Simulation summary

Calculations on the neutral indium self-interstitial (Inᵢ) in In1 La2 Rh4 Sn3 (No. 115) (30-atom cell, chemical potentials of the pure elements) with MS1 (remark: doubtful: it includes the strain energy of another functional's geometry) yield an E_f of 1.91 eV.

Calculations on a neutral interstitial oxygen atom (Oᵢ) in Cd1 Se7 Zn6 (No. 160) (42-atom cell, chemical potentials of the pure elements) with DFT-PBEsol yield an E_f of 0.01 eV.

Calculations on a neutral arsenic vacancy defect (Vac_As) (site 2 of 4) in As4 Ga1 In4 Sb1 (No. 44) (30-atom cell, chemical potentials of the pure elements) with DFT (r2SCAN) yield an E_f of 2.87 eV.

Calculations on neutral antisite aluminum on the silver sublattice (Al_Ag) in Ag2 Al7 Mg3 (No. 166) (48-atom cell, chemical potentials of the pure elements) with PBEsol+D3(BJ) (remark: doubtful: it includes the strain energy of another functional's geometry) yield an E_f of 0.72 eV.